Computed values

the reaction CH3CH2I* → C2H5* + I* on Ru(0001)
functional: rev-vdW-DF2
remark: further bonds break past the saddle
C-I separation at the saddle point for the dissociating bond: 2.59 Å
modulus of the imaginary harmonic frequency of the transition structure on a rigid slab: 97 cm-1
net Bader charge of the adsorbate at the transition state: 0.01 e
change in forward activation energy on including zero-point energy: -0.09 eV